First-principles data

calcium iridium zinc carbide Ca2IrZnC [P4/mmm, No. 123]
functional: DFT (r2SCAN)
density of states at the Fermi level with spin-orbit coupling: 0.44 per eV per atom
cohesive energy with SOC: 4.26 eV atom⁻¹

La8RuIr2Pt intermetallic [P2/m, No. 10]
functional: DFT (r2SCAN)
density of states at the Fermi level with spin-orbit coupling: 0.82 per eV per atom
cohesive energy with SOC: 5.18 eV atom⁻¹

WMoSi4 [P4/mmm]
functional: DFT (r2SCAN)
density of states at the Fermi level with spin-orbit coupling: 0.07 per eV per atom

rhodium iridium zinc silicide RhIrZn4Si2 [P-6m2, No. 187]
functional: DFT (r2SCAN)
density of states at the Fermi level with spin-orbit coupling: 0.17 per eV per atom
cohesive energy with SOC: 3.79 eV atom⁻¹

SrIr2Zn5 intermetallic [Immm, No. 71]
functional: DFT (r2SCAN)
density of states at the Fermi level with spin-orbit coupling: 0.37 per eV per atom

Sr8Pd5Au intermetallic [I-4, No. 82]
functional: DFT (r2SCAN)
density of states at the Fermi level with spin-orbit coupling: 0.41 per eV per atom

Am4FeOS6 [P63mc, No. 186]
functional: DFT (r2SCAN)
density of states at the Fermi level with spin-orbit coupling: 1.10 per eV per atom

TiTaMn intermetallic [I4mm, No. 107]
functional: DFT (r2SCAN)
density of states at the Fermi level with spin-orbit coupling: 0.87 per eV per atom
cohesive energy with SOC: 5.19 eV atom⁻¹

LaRhIrGa2 intermetallic [I-4m2, No. 119]
functional: DFT (r2SCAN)
density of states at the Fermi level with spin-orbit coupling: 0.41 per eV per atom

SbSc4SeTe2 [P2/m, No. 10]
functional: DFT (r2SCAN)
density of states at the Fermi level with spin-orbit coupling: 0.56 per eV per atom

Ti5Sb3N [P63/mcm]
functional: DFT (r2SCAN)
density of states at the Fermi level with spin-orbit coupling: 0.69 per eV per atom

CuSn4 intermetallic [P4/mmm, No. 123]
functional: DFT (r2SCAN)
density of states at the Fermi level with spin-orbit coupling: 0.45 per eV per atom

mercury niobium chloride Hg2NbCl5 [I4mm, No. 107]
functional: r²SCAN+rVV10
density of states at the Fermi level with spin-orbit coupling: 0.24 per eV per atom

RuSbTe [Pmn21, No. 31]
functional: DFT (r2SCAN)
density of states at the Fermi level with spin-orbit coupling: 0.47 per eV per atom

Sc8AuGa2 intermetallic [C2/m, No. 12]
functional: DFT (r2SCAN)
density of states at the Fermi level with spin-orbit coupling: 0.73 per eV per atom

HHfSb [P-6m2, No. 187]
functional: DFT (r2SCAN)
density of states at the Fermi level with spin-orbit coupling: 0.003 per eV per atom

CrRh2Pt3 intermetallic [Fddd, No. 70]
functional: DFT (r2SCAN)
density of states at the Fermi level with spin-orbit coupling: 1.16 per eV per atom
cohesive energy with SOC: 5.09 eV atom⁻¹

Co4Ni3Pt intermetallic [Pmma, No. 51]
functional: DFT (r2SCAN)
density of states at the Fermi level with spin-orbit coupling: 0.65 per eV per atom
cohesive energy with SOC: 4.71 eV atom⁻¹

GeMoTe6 [C2/m, No. 12]
functional: r²SCAN+rVV10
density of states at the Fermi level with spin-orbit coupling: 0.37 per eV per atom

Ba2PdUS5 [Cmc21]
functional: r²SCAN+rVV10
density of states at the Fermi level with spin-orbit coupling: 0.47 per eV per atom

strontium cobalt hafnium oxide Sr2CoHfO6 [P4/mmm, No. 123]
functional: r²SCAN+U
density of states at the Fermi level with spin-orbit coupling: 0.08 per eV per atom

Rh3In2Sn intermetallic [P-3m1, No. 164]
functional: DFT (r2SCAN)
density of states at the Fermi level with spin-orbit coupling: 0.64 per eV per atom

vanadium tungsten aluminum carbide V4W2Al3C3 [C2/c, No. 15]
functional: DFT (r2SCAN)
density of states at the Fermi level with spin-orbit coupling: 0.43 per eV per atom
cohesive energy with SOC: 6.03 eV atom⁻¹

Eu4Re6O19 [I23]
functional: DFT (r2SCAN)
density of states at the Fermi level with spin-orbit coupling: 0.79 per eV per atom